DFT results

W (110), bare, (cyclopentadienyl)tris(dimethylamido)zirconium adsorbed on a full inhibitor layer of aniline (bound by aniline → C6H6N* + ½ H2; 2.7 per nm²), supercell area of 1.48 nm²; optB88-vdW//r2SCAN+rVV10 (remark: not checked against measurements); molecular adsorption energy (negative if bound) -1.19 eV
a-SiO$_{2}$ (4.1 OH/nm²), reaction O-H* + Cu(hfac)2 → O-Cu(hfac)* + Hhfac (Cu(hfac)2 = bis(hexafluoroacetylacetonato)copper), supercell area of 2.90 nm²; r2SCAN+rVV10 (remark: not checked against measurements; one patch of a glass that a learned potential made; the slab has a lower form); reaction energy (from the separated reactants to the adsorbed products) -0.44 eV; reaction energy (from the separated reactants to the separated products) 0.22 eV; desorption energy of the gaseous product 0.66 eV